| compound | symmetry | theory | total magnetic moment per atom [Bohr magnetons per atom] |
|---|---|---|---|
| Sr2AsF | Pnma | DFT-r2SCAN | 0.0 |
| VLiCs2O4 | F-43m | DFT-PBE | 0.0 |
| copper cobalt tin selenide (Cu2CoSnSe4) | I-42m | DFT-PBE | 0.0 |
| AuGd | Cmcm | DFT-r2SCAN | 0.0 |
| Si2CNF | Pca21 | r2SCAN+rVV10 | 0.0 |
| AlZnPSe | Pbam | DFT-r2SCAN | 0.0 |
| Al4Pt4Ni4Ca | I4/mmm | DFT-PBE | 0.0 |
| Tl2Pd3Se2 | R-3m | DFT-PBE | 0.0 |
| Hf3Co2Si3 | Cmcm | DFT-PBE | 0.0 |
| Hf3GeN | Cmcm | DFT-PBEsol | 0.0 |
| laffittite (HgAgAsS3) | - | r2SCAN+rVV10 | 0.0 |
| potassium ethanedioate (K2C2O4) | Pbam | DFT-r2SCAN | 0.0 |